Calculated properties

hybrid DFT (HSE06) gives the (100) facet of Mg1 Se3 Zn2 (I4̄m2) (4.0 Å film) a calculated band gap of 3.5 eV.
DFT (PBEsol) predicts that a slab cut parallel to the (100) plane of Ca1 Sc1 Se2 (about 8 Å thick ({110} on the underlying cubic axes), with Sr for the outermost Ca) has a calculated band gap of 0.0 eV.
hybrid DFT (HSE06) predicts that Pb3 Si2 Zn1 (Pn3̄m) has a calculated band gap of 0.0 eV.
hybrid DFT (HSE06) predicts that Al1 Nb3 Ru4 (P4/mmm) has a calculated band gap of 0.0 eV.
hybrid DFT (HSE06) gives Ni2 Si4 Ti3 (C2/m) a calculated band gap of 0.0 eV.
hybrid DFT (HSE06) predicts that the (110) facet of Ga1 Ir2 Ni5 (Fmmm) (10.4 Å film) has a calculated band gap of 0.0 eV.
HSEsol predicts that AuInTe2 (I-42m) has a calculated band gap of 1.7 eV.
AM05 gives Rh5Cu (C2/m) a calculated band gap of 0.0 eV.
AM05 gives Nb1 O8 Ta1 Ti1 V1 (Pmm2) a calculated band gap of 0.0 eV.
hybrid DFT (HSE06) gives a two-dimensional crystal of Ge1 Pd1 S3 (Cmc2₁) (1 layer) a calculated band gap of 1.9 eV.
hybrid DFT (HSE06) predicts that the (112̄0) facet of Cl6 Ge1 Rb1 Sc1 (P312) (13.3 Å film) has a calculated band gap of 4.5 eV.
HSE06+D3 predicts that Sb2Se2Te (Cm) has a calculated band gap of 0.7 eV.
DFT (r2SCAN) predicts that the (100) facet of Al1 Ga2 La1 Mg1 (I4̄m2) (6.5 Å film) has a calculated band gap of 0.0 eV.
hybrid DFT (HSE06) gives the (100) surface of CdZn2SeTe2 (I-4m2) (4.3 Å film) a calculated band gap of 2.6 eV.
vdW-DF2 predicts that the (100) facet of Ag2 Ga1 Si1 Sr1 (I4mm) (4.4 Å film) has a calculated band gap of 0.0 eV.
DFT-LDA gives the (001) facet of Hf2 Sb1 (I4/mmm) (9.4 Å film) a calculated band gap of 0.0 eV.
hybrid DFT (HSE06) predicts that a slab cut parallel to the (100) plane of Au2 Si2 Yb1 (about 11 Å thick, with Pt for the outermost Au) has a calculated band gap of 0.0 eV.
GW (G0W0 from HSE06) gives a two-dimensional crystal of Hf1 S2 (R3̄m) (1 layer) a calculated band gap of 3.0 eV. Experimentally, bulk Hf1 S2 (phase not stated) has a band gap of 1.96 eV (single crystal, 298 K, indirect, E perpendicular to c, optical transmission).
hybrid DFT (HSE06) gives the (110) surface of Sc2IrAl (P4/mmm) (9.3 Å film) a calculated band gap of 0.0 eV.
hybrid DFT (HSE06) gives Cd1 Mg1 O4 Zn2 (I4̄m2) a calculated band gap of 1.8 eV.
hybrid DFT (HSE06) gives C2 Ga1 S1 Ti4 (P6̄m2) a calculated band gap of 0.0 eV.
rev-vdW-DF2 predicts that Cl2 Ti1 (C2/m) has a calculated band gap of 0.2 eV.
DFT (r2SCAN) predicts that the (100) facet of Ge3 La1 Os1 (I4mm) (13.2 Å film) has a calculated band gap of 0.0 eV.
DFT (PBEsol) predicts that Cd3 Hg2 S4 Se1 (Imm2) has a calculated band gap of 0.2 eV.
hybrid DFT (HSE06) predicts that the (100) facet of Au1 Ba1 In3 (I4mm) (4.7 Å film) has a calculated band gap of 0.0 eV.
hybrid DFT (HSE06) predicts that the (110) facet of Al1 Ir1 Mg1 Rh1 (F4̄3m) (10.7 Å film) has a calculated band gap of 0.0 eV.
PBE0 gives Mg1 Se2 Te1 Zn2 (Cm) a calculated band gap of 2.9 eV.
HISS gives the (10-10) surface of NbCu2 (P6/mmm) (11.0 Å film) a calculated band gap of 0.0 eV.
DFT (r2SCAN) gives the (100) surface of CaMnRuSi2 (I-4m2) (4.0 Å film) a calculated band gap of 0.0 eV.
vdW-DF2 predicts that a slab cut parallel to the (100) plane of Ag1 Ca2 In1 (about 10 Å thick ({110} on the underlying cubic axes), with La for the outermost Ca) has a calculated band gap of 0.0 eV.
N12 predicts that Ca3Cu3Ga6SnSi2 (C2) has a calculated band gap of 0.0 eV.
DFT (r2SCAN) gives the (101̄0) facet of P2 Y1 Zr1 (R3̄m) (11.0 Å film) a calculated band gap of 0.0 eV.